Calculated properties

the reaction Co(tmeda)Cl2* + Al(CH3)2Cl* → Co(tmeda)Cl* + Al(CH3)2Cl2* on Al/Co-terminated CoAl(110), tmeda: tetramethylethylenediamine by harmonic transition-state theory on r2SCAN+rVV10//rev-vdW-DF2 (remark: the same calculation in rev-vdW-DF2 missed its lab check on barriers; the energy of spin polarization is rev-vdW-DF2's; close to its periodic image, so may depend on the cell's size; may be too high, as its change with spin is borrowed; only an estimate, as no saddle converged; the slab's lower magnetic state isn't used; further bonds break past the saddle) → log10 of the forward rate constant in s⁻¹ (200 °C, per site at unit coverages) 6.2, log10 of the forward rate constant in s⁻¹ (300 °C, per site at unit coverages) 7.0, log10 of the forward rate constant in s⁻¹ (400 °C, per site at unit coverages) 7.6
gas-phase electron-impact dissociative ionization e + WOCl4(C2H4) → WOCl3(C2H4)⁺ + Cl + 2e by r2SCAN-D4//ωB97X-D3(BJ) (remark: not checked against measurements) → thermochemical threshold energy at 0 K 10.62 eV
process e⁻ + GaCl(NH2) → GaCl + NH2⁻ (dissociative attachment, gas phase) by B2GP-PLYP-D3(BJ)//ωB97X-D3(BJ) (remark: not checked against measurements) → thermochemical threshold energy at 0 K 0.72 eV
the gas-phase reaction SnMe3(OCH2CF3) → SnMe3 + OCH2CF3 by a collision-limit estimate on ωB97M(2)//PBE0-D3(BJ) (remark: not checked against measurements) → log10 of an upper bound on the high-pressure rate constant in s⁻¹ (200 °C) -21.6, log10 of an upper bound on the high-pressure rate constant in s⁻¹ (300 °C) -14.4, log10 of an upper bound on the high-pressure rate constant in s⁻¹ (400 °C) -9.3
Ge-site-doped SiGe (F-43m) with 7.3×10²⁰ C atoms per cm³ (3.12% of that sublattice), chemically ordered alloy, periodic neutral impurities, r2SCAN lattice of the undoped host, spin-orbit coupling neglected by DFT-r2SCAN (remark: not checked against measurements) → calculated band gap of the undoped host 0.774 eV
reaction (MeCp)* + O* → cyclo[C(CH2)CHCHCHCH]* + OH* on Ir(111) by harmonic transition-state theory on r2SCAN+rVV10//rev-vdW-DF2 (remark: the same calculation in rev-vdW-DF2 missed its lab check on barriers; the barrier may be too low, as DFT didn't follow the whole path) → log10 of the forward rate constant in s⁻¹ (200 °C, per site at unit coverages) 2.0, log10 of the forward rate constant in s⁻¹ (300 °C, per site at unit coverages) 3.9, log10 of the forward rate constant in s⁻¹ (400 °C, per site at unit coverages) 5.2, log10 of the backward rate constant in s⁻¹ (300 °C, per site at unit coverages) 0.9
Pt(001)/P4mm-PbTiO3(001)/Pt(001) junction in short circuit, 17 cation planes thick, ending in TiO2, fcc Pt strained to fit the film, abrupt single-domain model, with Hf in place of all the outermost cations at its top interface, polarized toward the top interface, at the interface that the polarization points toward by r2SCAN+rVV10 (remark: not checked against measurements) → distance from the film's outermost cations to the electrode's first plane 2.33 Å, buckling of the electrode's first plane 0.00 Å, Bader charge of the nearer half of the electrode -3.78 e/nm², mean Bader charge of the film's outermost O -1.28 e, greatest height of the film's O beyond its outermost cations -0.66 Å
gaseous IrS2⁻, singlet, anion of: iridium disulfide by ωB97X-D3(BJ) → Hirshfeld charge on the Ir atom -0.26 e, Hirshfeld charge on each S atom -0.37 e
clean monoclinic HfO2(-111) slab, Hf atom (in C9H24HfN3; bonded to 3 N, and to 3 O of the surface) of the adsorbed product of the step Hf(NEtMe)4 → Hf(NEtMe)3* + NEtMe*, surface coverage 0.76 nm⁻² by r2SCAN ΔSCF on r2SCAN+rVV10 geometries (remark: not checked against measurements; the product may have lower forms; less sure for a transition metal in a compound) → core-level Hf 4f7/2 binding-energy shift (relative to Hf bonded to 4 N in gaseous Hf(NEtMe)4) 1.04 eV, initial-state part of the Hf 4f7/2 shift (relative to Hf bonded to 4 N in gaseous Hf(NEtMe)4) 1.94 eV, final-state (screening) part of the Hf 4f7/2 shift (relative to Hf bonded to 4 N in gaseous Hf(NEtMe)4) -0.90 eV
α-cristobalite SiO2(101) with 4.9 Si-CH3 per nm², recoil ejection of CH3 from the surface, one run with CH3 recoiling as a unit at an initial 4.817 eV along the outward normal, bound to the surface by 1 C–Si bond, its C starting 0.70 Å below the uppermost atom, 1.63 nm² supercell at 0 K by r2SCAN molecular dynamics → kinetic energy of the CH3 along the normal (at 6.97 fs) 3.54 eV, kinetic energy of the CH3 along the normal (at 16.66 fs) 1.73 eV, kinetic energy of the CH3 along the normal (at 28.66 fs) 0.75 eV, kinetic energy of the CH3 along the normal (at 48.16 fs) 0.33 eV
beta-silicon nitride, Ir at an interstitial site, net magnetization 0 μB (q = -1), 1 μB (q = -2) by HSE06 + one-dimensional multiphonon theory (remark: one charge is never the lowest (negative U); other routes probably dominate; such values missed their lab check badly, and real capture can be far faster) → direct multiphonon capture cross-section at 300 K (electron capture at charge -1) 5.8e-22 cm², direct multiphonon capture cross-section at 150 K (electron capture at charge -1) 1.4e-24 cm², direct multiphonon capture cross-section at 450 K (electron capture at charge -1) 6.3e-21 cm², direct multiphonon capture coefficient at 300 K (electron capture at charge -1) 8e-15 cm³/s, activation energy of the capture cross-section near 300 K (electron capture at charge -1) 0.18 eV
glassy In2O3, O atom (bonded to 4 In; 3.77 Å from the defect) at interstitial H (charge +1; as a hydroxyl; nearest metals In at 2.6 Å, In at 2.6 Å, In at 2.8 Å, In at 2.8 Å and In at 3.5 Å) by DFT-r2SCAN (remark: such values missed their lab check; a learned potential made the glass) → quadrupole coupling C_Q of ¹⁷O 2.34 MHz, field-gradient asymmetry η 0.53
4H-SiC [P63mc], B on Si's site next to interstitial F, 4H polytype, charge 0, Cs symmetry, local vibrational mode: the 3rd highest of 4, in a phonon gap by DFT-r2SCAN (remark: its lab check passed, but had no case like this; the structure may be metastable in r2SCAN) → isotope shift of the harmonic wavenumber (¹⁰B in place of ¹¹B at the defect's B) 4.1 cm-1
SiHN(C(CH3)(NCH3))(CH3)(ads) on Rh(111) by r2SCAN+rVV10//rev-vdW-DF2 (remark: the same calculation in rev-vdW-DF2 missed its lab check; some starts fell apart, so it may be short-lived; the slab's lower magnetic state isn't used) → formation energy (against CH4(g), NH3(g), SiH4(g) and H2(g)) 1.42 eV
gas-phase dissociative ionization e⁻ + Ir(C5Me5)(C2H4) → Ir(C2H4) + C5Me5⁺ + 2 e⁻ by r2SCAN-D4//ωB97X-D3(BJ) (remark: not checked against measurements) → thermochemical threshold energy at 0 K 10.59 eV
glassy InGaZnO4, In atom (bonded to 7 O; to 6 O without the defect; 2.57 Å from the defect) at interstitial H (charge -1; as a hydroxyl; nearest metals In at 2.6 Å, Zn at 2.6 Å, Ga at 2.7 Å, In at 2.7 Å and In at 2.7 Å) by DFT-r2SCAN (remark: not checked against measurements; a learned potential made the glass; metals trap two of the electrons, and in HSE06 such forms are almost never as stable as charge +1; without the cell's charged background, about 0.2 eV higher per unit of positive charge; with the core hole its sign may differ) → initial-state In 1s binding-energy shift (relative to its element's mean in the defect-free film) -0.18 eV, initial-state In 1s binding-energy shift (relative to the same atom without the defect) -0.15 eV
Si-N bond breaking by aqueous NH4⁺/HF2⁻ etchant in the Si nitride model cluster Si(OH)3-N(SiH3)2, 1 M pre-complexed etchant, +3 explicit H2O, associative route by r2SCAN-D4/SMD//B3LYP-D4 (remark: this method missed its lab check) → Gibbs energy of the reactant complex relative to the separated reactants (25 °C) 10.6 kJ/mol, Gibbs energy of the first transition state relative to the separated reactants (Si-F forms and H transfer, 25 °C) 46.6 kJ/mol, Gibbs energy of the first intermediate relative to the separated reactants (adduct, 25 °C) 27.7 kJ/mol, Gibbs energy of the second transition state relative to the separated reactants (H transfer, 25 °C) 64.7 kJ/mol, Gibbs energy of the second intermediate relative to the separated reactants (adduct, 25 °C) 23.1 kJ/mol, Gibbs energy of the third transition state relative to the separated reactants (Si-N breaks, 25 °C) 22.9 kJ/mol
elementary step CH3CH2CH3* → CH3CH2CH2* + H* at the Co/Si-terminated (100) surface of CoSi by RPBE//rev-vdW-DF2 (remark: not checked against measurements) → reaction energy (each species adsorbed separately) 0.45 eV
(110) surface of molybdenum with a 2×1 superstructure of oxygen in threefold hollows at half-monolayer coverage, surface Mo atom (bonded to O and 10 Mo, and to N of the adsorbate; 1.1 Å below the adsorbate-free surface's top heavy atom) beside the adsorbed product of the step N2H4 → NHNH2* + H* (N2H4 dissociates at a bond to H), surface coverage 0.89 nm⁻² by RPBE ΔSCF on r2SCAN+rVV10 geometries (remark: the product may have lower forms) → core-level Mo 3d5/2 binding energy (from the Fermi level, calibrated to one measured line) 228.01 eV, core-level Mo 3d5/2 binding-energy shift (relative to the substrate's own line) 0.12 eV
MgO (magnesia) [Fm-3m, No. 225], Cl substitutional on O, charge state +1, free-carrier scattering neglected, defect concentration 1 × 10²⁰ cm⁻³ by PBEsol (partly with r2SCAN force constants) + T-matrix and Boltzmann transport (remark: the same calculation in r2SCAN missed its lab check on dopants that give free carriers) → lattice thermal conductivity at 300 K (with only the defect's mass change) 50.5 W/(m K)
the reaction Ti(CH3)Cl3* → Ti(CH3)Cl2* + Cl* on Si-terminated C49-TiSi2(021) (axes a < c < b) by harmonic transition-state theory on rev-vdW-DF2 (remark: this method missed its lab check on barriers; the surface itself rearranges; DFT didn't follow the whole path) → log10 of the backward rate constant in s⁻¹ (300 °C, per site at unit coverages) 1.1
β-phase Ga2O3 (C2/m) at a doping level of 3.2×10²¹ cm⁻³ (W substituting for 8.33% of the Ga atoms), neutral dopants periodically arranged on C_s sites with 6-fold oxygen coordination, undoped lattice constants from r2SCAN, SOC omitted by TASK on r2SCAN geometries (remark: not checked against measurements) → dopant scattering potential for electrons (rms matrix element times cell volume, between states 0.87 Å⁻¹ apart and 1.74 eV from the band edge) 23 eV Å³
an isolated pair of neutral Cu and Y atoms, lowest electronic state found, positive if the Y end is positive by scalar-relativistic r2SCAN → dipole moment (2 Å apart) 2.18 D, dipole moment (2.2 Å apart) 0.81 D
Si(CH3)(OH)2–OH + HF·H3O⁺ (aqueous Si–O cleavage, low-k OSG cluster model), 1 M pre-complexed etchant, +3 explicit H2O, associative route by ωB97M-V/SMD//B3LYP-D4 (remark: this method missed its lab check) → gas-phase electronic part of the Gibbs energy barrier at 25 °C -51.0 kJ/mol, continuum solvation part of the Gibbs energy barrier at 25 °C 47.2 kJ/mol, zero-point part of the Gibbs energy barrier at 25 °C 13.4 kJ/mol, thermal enthalpy part of the Gibbs energy barrier at 25 °C -2.8 kJ/mol, entropic (-TΔS) part of the Gibbs energy barrier at 25 °C 58.1 kJ/mol
amorphous-like RuO2 layer on Ru(0001) with 3.8 surface OH per nm² (modelling Ru's native oxide), reaction O-H* + MoOCl4 → O-MoOCl3* + HCl, 1.57 nm² slab cell, gas phase at 10 Pa by transition-state theory on optB88-vdW//r2SCAN+rVV10 (remark: r2SCAN+rVV10 missed its lab check on sticking probabilities; includes a rearrangement of the surface; its electronic state is in doubt; one patch of a glass that a learned potential made; other bonds change too; with estimated vibrations) → Arrhenius activation energy of the reaction from the adsorbed state (250 °C) 0.79 eV, log10 of the rate constant of the reaction from the adsorbed state in s⁻¹ (250 °C) 5.4
polar o-ZrO2 co-doped on the cation sublattice with Y (6.25%) and Ta (6.25%), no applied stress, one SQS realization with cell contents Zr28Y2Ta2O64 by r2SCAN+rVV10 → effective coordination number of O 3.4, mean bond length of O 2.141 Å
gaseous RhCl3⁺, quartet, cation of: rhodium trichloride by PBE0-D3(BJ)//ωB97X-D3(BJ) (remark: a ground state's spin is unsure) → electronic energy of the doublet relative to the quartet 0.16 eV
amorphous gallium zinc oxide with an atomic Ga:Zn ratio of 2:1, Ga atom (with a share of the trapped electrons; neighbours O at 1.84, 1.89 and 2.01 Å; nearest metal Ga at 2.42 Å; 2.49 Å from the defect) at an O vacancy holding one H (charge -1; as H on metal; the missing O was bonded to 3 Ga; nearest metals Ga at 1.8 Å, Ga at 2.4 Å, Ga at 2.5 Å, Ga at 2.6 Å and Zn at 3.0 Å) by DFT-r2SCAN (remark: such values missed their lab check; a learned potential made the glass; metals trap two of the electrons, and in HSE06 such forms are almost never as stable as charge +1) → quadrupole coupling C_Q of ⁷¹Ga -31.3 MHz, field-gradient asymmetry η 0.65
hydrolytic cleavage of the silicon–carbon bond in Si(OH)3-CH2SiH3 (a molecular model for SiC or SiCO) by H3O⁺ in aqueous acid, 1 further explicit water, etchant at 1 mol/L, an alternative to the lowest path found, direct path with no adduct by DLPNO-CCSD(T)/CBS//B3LYP-D4 plus ωB97M-V/SMD solvation (remark: this method missed its lab check; with so few waters the separated reactants lie too high, so the etchant seems too reactive) → Gibbs energy barrier at 25 °C (largest rise from the reactants or any minimum reached first) 156.6 kJ/mol
unimolecular gas-phase decomposition of CH3CCl3 to CCl3 + CH3, parent molecule: 1,1,1-trichloroethane by PBE0-D3(BJ)//ωB97X-D3(BJ) (remark: not checked against measurements) → bond dissociation energy at 0 K 3.47 eV
formation of the GeHF2⁺/H⁻ ion pair in electron collisions with free GeH2F2 molecules by B2GP-PLYP-D3(BJ)//ωB97X-D3(BJ) (remark: not checked against measurements) → thermochemical threshold energy at 0 K 11.93 eV
NiSi2 (nickel disilicide) [Fm-3m, No. 225], unsupported (110) film with a thickness of 1.71 nm, made, at 300 K, for charge transport in the [1-10] direction in a slab of 9 atomic planes by RPBE on rescaled r2SCAN geometries (remark: not checked against measurements) → ballistic conductance per width (Fermi level shifted by -0.2 eV) 8.73 G₀/nm, ballistic conductance per width (Fermi level shifted by -0.1 eV) 9.99 G₀/nm, ballistic conductance per width (Fermi level shifted by +0.1 eV) 9.97 G₀/nm, ballistic conductance per width (Fermi level shifted by +0.2 eV) 11.2 G₀/nm